α-cristobalite SiO2(101) slab bearing 4.9 single silanols (≡Si-OH) per square nanometer of surface, band of the bend of OH bonded to Si (mixed with the Si-O stretch of OH bonded to Si; motion of the slab's own bonds; the lower in wavenumber of 2 such; one mode per cell) at the reacting site after the step O-HfBr3* + H2O → O-HfBr2(OH)* + HBr (earlier: HfBr4 binds at O-H and loses Br as HBr), 1.6 nm² cell by r²SCAN+rVV10 (remark: such values missed their lab check in r2SCAN+rVV10; the product may have lower forms) → harmonic wavenumber 888 cm-1
dimerized Ge(100) (2×1) with a monolayer of H, one on each dimer atom, N atom (in C6H18N3Zr; bonded to 2 C and Zr; one of 3 alike) of the adsorbed product of the step Ge-H* + Zr(NMe2)4 → Ge-Zr(NMe2)3* + HNMe2, coverage 0.78 per nm² by r²SCAN on r²SCAN+rVV10 geometries (remark: the product may have lower forms) → Bader charge of N (ground state) -1.28 e, Bader charge of N (with the core hole, counting its charge) -1.21 e, adsorbate's gain of Bader electrons with the core hole (which overstates the charge transfer) 0.22, range of the initial-state N 1s shifts over the like atoms (highest less lowest) 0.07 eV
4H-SiC [P6_3mc], nearest-neighbor F(i)–Mg(Si) pair, 4H polytype, charge 0, Cs symmetry, local vibrational mode: the 3rd highest of 6, in a phonon gap by r2SCAN (remark: its lab check passed, but had no case like this) → isotope shift of the harmonic wavenumber (²⁶Mg in place of ²⁴Mg at the defect's Mg) -3.3 cm-1
amorphous In-Zn mixed oxide with a molar In-to-Zn ratio of 1:3, O atom (bonded to 4 Zn; 3.44 Å from the defect) at an O vacancy (charge +2; the missing O was bonded to 1 In and 3 Zn; nearest metals Zn at 2.4 Å, In at 2.4 Å, Zn at 2.5 Å, Zn at 2.7 Å and Zn at 2.9 Å) by r2SCAN (remark: not checked against measurements; a learned potential made the glass; without the cell's charged background, about 0.2 eV higher per unit of positive charge; with the core hole its sign may differ) → initial-state O 1s binding-energy shift (relative to its element's mean in the defect-free film) 0.89 eV, initial-state O 1s binding-energy shift (relative to the same atom without the defect) 0.29 eV
amorphous In-Ga mixed oxide with a molar In-to-Ga ratio of 1:1, O atom (bonded to 3 Ga; 3.28 Å from the defect) at interstitial H (charge -1; as a hydroxyl; nearest metals Ga at 2.3 Å, Ga at 2.5 Å, In at 2.6 Å, Ga at 2.6 Å and In at 2.9 Å) by r2SCAN (remark: such values missed their lab check; a learned potential made the glass; metals trap two of the electrons, and in HSE06 such forms are almost never as stable as charge +1; includes a lasting rearrangement of the glass) → quadrupole coupling C_Q of ¹⁷O 5.32 MHz, field-gradient asymmetry η 0.57
monoclinic HfO2 [P2_1/c], nearest-neighbor H(i)–Y(Hf) pair, in its lowest form at each charge by HSEsol (remark: the pair may not be bound; not checked against measurements) → relaxation volume (charge -2, Fermi level at the valence band top) 13.2 Å³, relaxation volume (charge -2, Fermi level at the conduction band bottom) 9.6 Å³, slope of the formation energy with tensile biaxial strain in the (001) plane (charge -2, Fermi level at the valence band top) -180 meV/%, slope of the formation energy with tensile strain under uniaxial stress along [100] (charge -2, Fermi level at the valence band top) -157 meV/%
reaction Hf(CH3)Cp2* → HfCp2* + CH3* on Si-terminated HfSi(210) (axes b < c < a) by optB88-vdW//rev-vdW-DF2 (remark: the same calculation in rev-vdW-DF2 missed its lab check) → activation barrier from the adsorbed reactant 0.93 eV
clean Ir(111) surface, C atom (bonded to O and 2 C, and to Ir of the surface; C-O 1.44 Å, C-C 1.50 to 1.51 Å, C-surface Ir 2.18 Å; one of 2 alike) of intact adsorbed Ir(acac)3, coverage 0.63 per nm² by r²SCAN+rVV10 → height above the adsorbate-free surface's top heavy atom 2.1 Å
Ru(C2H5)Cp(CO)2 adsorbed on Ru(10-15) precovered with 11.8 H per nm², 1.69 nm² cell by rev-vdW-DF2 (remark: this method missed its lab check on clean surfaces) → adsorption energy (negative if bound) -2.05 eV
sapphire (Al2O3), Rh(i), charge 0, spin 1/2, about C1 symmetry, nucleus: Al with 5 O at 1.80 to 1.98 Å, 2.42 Å from the atom with the most spin by DD-PBE0 on HSE06 geometries (remark: the isotropic part lacks core polarization) → isotropic ²⁷Al hyperfine coupling a -21.0 MHz, axial ²⁷Al hyperfine coupling b (A∥ = a + 2b) 0.52 MHz
Mo [Im-3m], random substitution of molybdenum by silver, 12.0 per 100 lattice sites by PBEsol → density 10.5 g/cm³, volume change from the perfect crystal with as many sites (uncertain by 0.5 points or more) 1.0 %
the aqueous cleavage of the Si-Ge bond of Si(GeH3)3-GeH3 (a cluster model of SiGe) by NH2O⁻, 3 further explicit waters, etchant at 1 mol/L, associative path by ωB97M-V/SMD//B3LYP-D4 (remark: this method missed its lab check; no saddle was found, so a constrained structure stands in for it) → Gibbs energy of the second transition state relative to the separated reactants (Si-Ge breaks, 25 °C) 31.3 kJ/mol